Computed values

Formula	Symmetry	Case	Method	Vacuum work function [eV]
Ru2PtNi	P4mm	(110) surface, 5.7 Å film	DFT (PBE)	5.01
CaBe2Ge2(100) slab	P4/nmm	7.9-Å-thick slab	rSCAN	4.03